Q: What does PBEsol give for Nd$_2$BeO$_3$ (space group Immm, no. 71)?
A: The density ρ is 7.55 g/cm3, the formation energy with respect to competing phases is 139 meV atom⁻¹ and the electronic density of states at the Fermi level N(E$_F$) is 0.13 per eV per atom.

Q: What does HSE06 give for Ca$_3$GeN$_3$ (space group R$\bar{3}$, no. 148)?
A: The theoretical minimum direct energy gap is 1.66 eV.

Q: What does r2SCAN give for V$_3$ZnC$_2$ (space group P6$_3$/mmc, no. 194) (remark: the magnetic order is undecided)?
A: The net magnetic moment μ is 0.00 Bohr magnetons per atom.

Task: estimate the r2SCAN result for Na$_3$YSi$_6$O$_{15}$ (space group C2/m, no. 12).
Answer: density ρ 2.82 g/cm3, formation energy with respect to competing phases -10 meV atom⁻¹ and cohesive energy E$_c$ 6.10 eV atom⁻¹

Task: estimate the r2SCAN+rVV10 result for Na3C4S (space group P3m1).
Answer: width of the transparency window above the lowest plasmon 1.01 eV, bandwidth of hyperbolic dispersion 1.33 eV, CIELAB chroma 20, CIELAB lightness 44, CIELAB a* -6 and colour coordinate b* -19

Task: estimate the DD-r2SCANH with spin-orbit coupling result for InSi$_2$P (space group Pmn2$_1$, no. 31).
Answer: excess of the smallest direct bandgap over the fundamental bandgap at the DD-r2SCANH level 0.00 eV

Q: What does HSE06 with spin-orbit coupling where it matters, averaged at 300 K, over all directions give for ordered ZrSe$_{1.5}$S$_{1.5}$ (space group Pm, no. 6)?
A: The average hole effective mass (HSE06) is 0.49 m_e.

Q: What does r2SCAN+rVV10 give for YSbCl6 (space group R-3)?
A: The mean atomic volume is 27.1 Å³/atom.

Task: estimate the PBEsol result for PtGeTe (space group Pca2$_1$, no. 29).
Answer: net magnetic moment μ 0.00 Bohr magnetons per atom

Experiment gives TiO2 (C2/m) a band gap of 3.0 eV (TiO2 (B), n-type).
Task: estimate the r2SCAN result for TiO$_2$(B) (space group C2/m, no. 12).
Answer: theoretical band gap E$_g$ 3.20 eV

Q: What does r2SCAN give for Sr$_2$BeSi$_2$O$_7$ (space group P$\bar{4}$2$_1$m, no. 113)?
A: The net magnetic moment μ is 0.00 Bohr magnetons per atom.

Task: estimate the r2SCAN result for Be$_{10}$O$_7$N$_2$ (space group R3m, no. 160).
Answer: mean atomic volume 6.9 Å³/atom